Compound; System; Functional; Remark; Result
Q³ α-cristobalite SiO2(101) surface (4.9 SiOH nm⁻²); band of the antisymmetric N-H stretch of NH2 bonded to Mo (one mode per cell) at the reacting site after the step O-MoCl4* + NH3 → O-MoCl3(NH2)* + HCl (earlier: MoCl5 binds at O-H and loses Cl as HCl), simulation cell of 1.6 nm²; PBEsol; "not checked against measurements; the product may have lower forms"; infrared intensity (per cell, field normal to the surface) 0.1 km/mol
Si (001) (2×1 phase, H-capped elsewhere); band of the antisymmetric Ge-Si stretch of Si bonded to two Cl and two Ge (one mode per cell) at the reacting site after the step SiCl2(g) → SiCl2* (at the two atoms of one dimer (bare Ge and bare Ge)), simulation cell of 2.4 nm²; PBEsol; "not checked against measurements; the product may have lower forms; rough, from few k-points"; infrared intensity (per cell, summed over both in-plane directions) 3.1 km/mol